Calculated properties

formula, symmetry, case, method, remark, result
tetragonal Cu2 P1 S4, "I-42m, tetragonal", "(001) biaxial strain, ε = +1.2%", r2SCAN meta-GGA, -, "density of states within about 0.2 eV of the Fermi level 0.893 states/eV per atom; energy relative to the unstrained cell 0.057 meV/atom; mean in-plane stress, positive in tension 0.136 GPa"
LaGaSi2, P-3m1, -, r2SCAN meta-GGA, -, density of states within about 0.2 eV of the Fermi level 0.385 states/eV per atom
Sr2Al3, Fdd2, -, r2SCAN+D3(BJ)+SOC, -, density of states within about 0.2 eV of the Fermi level 0.556 states/eV per atom
orthorhombic O4 Sc1 W1, "Cmmm, orthorhombic", -, mBEEF, -, density of states within about 0.2 eV of the Fermi level 0.299 states/eV per atom
trigonal C1 Hf1 Nb1 Sn1, "P-3m1, trigonal", -, MS-PBEl, -, density of states within about 0.2 eV of the Fermi level 0.351 states/eV per atom
hexagonal Ag1 P1 Y1, "P-6m2, hexagonal", -, DFT (PBEsol), -, density of states within about 0.2 eV of the Fermi level 0.530 states/eV per atom; mean Fermi velocity 4.417 10⁵ m/s; shear modulus (Hill average) 46.54 GPa; Young's modulus (Hill average) 121.4 GPa; elastic constant C11 186.3 GPa; elastic constant C12 120.8 GPa
AgZnSbO4, I-4, on the lattice of AgZnPO4, DFT (PBEsol), -, density of states within about 0.2 eV of the Fermi level 0.241 states/eV per atom
tetragonal Au2 In1 Ni1, "P4/mmm, tetragonal", -, vdW-DF-C09, -, density of states within about 0.2 eV of the Fermi level 0.552 states/eV per atom; mean Fermi velocity 5.306 10⁵ m/s
TiPd7, I4/mmm, "+2.4% biaxial strain in the (100) plane, other dimensions held", DFT (PBEsol), -, "density of states within about 0.2 eV of the Fermi level 0.898 states/eV per atom; energy relative to the unstrained cell 20.80 meV/atom; mean in-plane stress, positive in tension 9.015 GPa"
hexagonal Ga5 Ir1 Sc3, "P-62m, hexagonal", -, HSE06 hybrid DFT, -, density of states within about 0.2 eV of the Fermi level 0.265 states/eV per atom
trigonal N2 Nb1 V1, "P3m1, trigonal", -, HSE06 hybrid DFT, -, density of states within about 0.2 eV of the Fermi level 0.204 states/eV per atom; mean Fermi velocity 4.216 10⁵ m/s; shear modulus (Hill average) 59.16 GPa; Young's modulus (Hill average) 165.0 GPa; elastic constant C11 311.4 GPa; elastic constant C12 200.4 GPa
triclinic Mn1 Mo1 Ta8, "P-1, triclinic", pressure: 10 GPa, r2SCAN+SOC, -, density of states within about 0.2 eV of the Fermi level 0.855 states/eV per atom
orthorhombic Al1 Ta1 Zr1, "Cmme, orthorhombic", -, WC, -, density of states within about 0.2 eV of the Fermi level 1.043 states/eV per atom
tetragonal F2 Fe2 O1 Pb2 S2, "I4/mmm, tetragonal", -, r2SCAN meta-GGA, "doubtful: the run may have ended in a false, metastable or unconverged electronic or spin state", density of states within about 0.2 eV of the Fermi level 0.229 states/eV per atom; spin polarisation near the Fermi level -99.87 %
rhombohedral Ba1 Cr1 F6, "R-3m, rhombohedral", "(0001) biaxial strain, ε = -1%", r2SCAN meta-GGA, "doubtful: the run may have ended in a false, metastable or unconverged electronic or spin state", density of states within about 0.2 eV of the Fermi level 0.628 states/eV per atom; spin polarisation near the Fermi level 100 %
rhombohedral Mo1 Ta2 W4, "R-3m, rhombohedral", -, r2SCAN+SOC, -, density of states within about 0.2 eV of the Fermi level 0.357 states/eV per atom
tetragonal Ge1 Si1 Ta2 Ti2, "P4mm, tetragonal", lattice fixed to that of Ta2V2GeSi, r2SCAN-L, -, density of states within about 0.2 eV of the Fermi level 0.556 states/eV per atom
HfZr2S2Se2Te2, Cm, +2.4% biaxial strain in the (001) plane, rSCAN, -, density of states within about 0.2 eV of the Fermi level 0.060 states/eV per atom
trigonal Ga2 Ni2 Sn1, "P-3m1, trigonal", "(0001) biaxial strain, ε = -3%", r2SCAN meta-GGA, -, "density of states within about 0.2 eV of the Fermi level 0.244 states/eV per atom; energy relative to the unstrained cell 18.81 meV/atom; mean in-plane stress, positive in tension -6.721 GPa"
hexagonal Li5 Pd1, "P-62m, hexagonal", -, r2SCAN meta-GGA, -, density of states within about 0.2 eV of the Fermi level 0.317 states/eV per atom
orthorhombic Ir2 La2 Ni1, "Immm, orthorhombic", +4.5% biaxial (001) strain at constant perpendicular cell length, r2SCAN meta-GGA, -, "density of states within about 0.2 eV of the Fermi level 0.521 states/eV per atom; energy relative to the unstrained cell 66.54 meV/atom; mean in-plane stress, positive in tension 9.880 GPa"
SnSi4Ge2C, Pm, "+2% biaxial strain in the (001) plane, other dimensions held", DFT (PBEsol), -, "density of states within about 0.2 eV of the Fermi level 0.132 states/eV per atom; energy relative to the unstrained cell 9.199 meV/atom; mean in-plane stress, positive in tension 3.741 GPa"
cubic Cu2 Ni1 Zn1, "Fm-3m, cubic", -, HSE06 hybrid DFT, -, density of states within about 0.2 eV of the Fermi level 0.312 states/eV per atom; mean Fermi velocity 10.38 10⁵ m/s; elastic constant C11 133.2 GPa; elastic constant C12 141.6 GPa; elastic constant C44 101.3 GPa
HfTiIr2Cu2Ga2, P-4m2, -, r2SCAN meta-GGA, -, density of states within about 0.2 eV of the Fermi level 0.633 states/eV per atom